Simulation summary

Calculations on monoclinic HfSbTe4 (P2/m, No. 10) with r2SCAN+D3(BJ) yield a D_calc of 6.981 g/cm3 and a nearest-neighbor distance averaged over all atoms of 2.898 angstrom.

With HSE06+D3(BJ), we obtain for orthorhombic C2H6S2 (P212121, No. 19) (+4.5% shear strain between [100] and [010]) an electron effective mass of 1.53 m_0.

Calculations on orthorhombic LaLuN4O2Ta2 (Fmm2, No. 42) with LC-ωPBE yield an onset of the high-absorption region (α ≥ 10/μm) of 7.068 eV, a 589 nm reflectivity of 15.64 %, a refractive index at a wavelength of 589 nm of 2.309, an imaginary refractive index (589 nm) of 0.000, a refractive index at a wavelength of 193 nm of 2.829 and an imaginary refractive index (193 nm) of 0.000.

Calculations on monoclinic manganese iodide (C2/m, No. 12) with TPSSh yield a largest atomic spin magnetic moment of 4.481 μB. Experiment gives MnI2 (trigonal, P-3m1) an ordered moment of 4.6 μB (for Mn, 1.3 K).

With r2SCAN+SOC, we obtain for CsCl-type uranium arsenide an electronic DOS in a window of about ±0.2 eV centered on the Fermi energy of 0.899 states/eV per atom, a largest atomic spin magnetic moment of 2.659 μB and a largest single-atom μ_orb (magnitude) of 1.234 μB. In experiments on UAs (phase not stated), the ordered moment is 2.2 μB (for U, 4.2 K, +--+ antiferromagnetic structure, neutron diffraction).

Calculations on monoclinic S4SeTi (P2/m, No. 10) (-3.6% biaxial strain in the (100) plane, other dimensions held) with TASK yield an onset of the high-absorption region (α ≥ 10/μm) of 1.340 eV, a 589 nm reflectivity of 44.33 %, a refractive index at a wavelength of 589 nm of 3.022, an imaginary refractive index (589 nm) of 2.353, a refractive index at a wavelength of 193 nm of 1.143 and an imaginary refractive index (193 nm) of 2.564.

Calculations on monoclinic Pt2Se5Te3Zr2 (Pm, No. 6) (-1.6% uniaxial strain along [100]) with r2SCAN+rVV10 yield a longest Se–X distance (X = first-shell neighbor) of 2.789 angstrom and a mean lateral strain ε_lat of 0.383 %.

With HSE06+D3, we obtain for C18H10Cl2O2S2 (P-1) (remark: doubtful) an electron effective mass of 5.40 m_0.

With DFT (PBEsol), we obtain for rhombohedral Co2Mg4NiZn (R-3m, No. 166) a mean atomic volume of 14 A^3/atom.

Calculations on rhombohedral Al4SSeTe2 (R3m, No. 160) with r2SCAN+D3(BJ) yield a formation energy per atom of -0.6 eV atom⁻¹.

Calculations on rhombohedral BiAlO3 (R3c) with DD-r2SCANH yield a theoretical direct gap Eg,dir of 4.837 eV.

With DFT (PBEsol), we obtain for orthorhombic AuCu2Pd6Sn3 (Pmmm, No. 47) (-2.25% biaxial strain in the (010) plane, other dimensions held) a lowest zone-center optical phonon frequency (negative if imaginary) of 64.80 cm-1.

With DFT (LDA), we obtain for tetragonal urea (CH4N2O) (at 3 GPa) (remark: doubtful) an electron effective mass of 0.76 m_0.

With DFT (r2SCAN), we obtain for tetragonal CuPb4Se2Te3 (I4mm, No. 107) an electronic DOS in a window of about ±0.2 eV centered on the Fermi energy of 0.474 states/eV per atom.

With DFT (LDA), we obtain for monoclinic MoO5Sr2 (C2, No. 5) a theoretical direct gap Eg,dir of 2.888 eV.

Calculations on CsCl-type AlPd (+1.6% biaxial strain in the (001) plane) with optB88-vdW yield an electronic DOS in a window of about ±0.2 eV centered on the Fermi energy of 0.326 states/eV per atom and a mean Fermi speed of 10.37 10⁵ m/s.